Calculated properties

| formula | space group | system | method | result |
|---|---|---|---|---|
| Ni₃CuAl₄ intermetallic | #229 | neutral copper-site vacancy, 32-atom supercell | DFT-HSE06 | density of states within about 0.4 eV of the Fermi level 0.275 states/eV per atom |
| La₂YSn intermetallic | #123 | neutral yttrium antisite on the tin site, pure-element reservoirs, 32-atom supercell | PET-OMat-S (machine-learned potential) | defect formation energy 2.50 eV |